{"formula": "Mg2HgZn2Se5", "sg": "#119", "xc": "PBEsol", "enthalpy of formation [eV/atom]": -0.78}
{"formula": "Sc3MgIn2", "sg": "P4/mmm", "xc": "r2SCAN", "enthalpy of formation [eV/atom]": -0.41}